DFT results

Q: What does PBEsol ΔSCF on r2SCAN geometries give for a defect pair of H in an interstitial position and Sr on the La site in hexagonal La2O3 (charge 0, atom: O with 3 La at 2.34 to 2.42 Å and 1 Sr at 2.44 Å, 2.4 Å from the defect) (remark: such values missed their lab check)?
A: The oxygen 1s core-electron binding energy minus its value at the same site in the defect-free lattice is -0.15 eV and the O 1s core-level binding energy shift relative to the average over O sites in the perfect crystal is -0.02 eV.

Q: What does LAK ΔSCF on r2SCAN geometries give for an O atom (neighbours Ga at 1.80 Å (which has 4 O), Ga at 1.83 Å (4 O); 2.9 Å from the defect) at an O vacancy holding two H (charge 0; as two H on metals; the missing O was bonded to 3 Ga; nearest metals Ga at 1.7 Å, Ga at 2.1 Å, Ga at 2.9 Å, Ga at 3.2 Å and Ga at 3.5 Å) in amorphous Ga2O3 (remark: not checked against measurements; a learned potential made the glass)?
A: The O 1s core-level shift (CLS) from the mean O binding energy in the pristine film is -0.88 eV.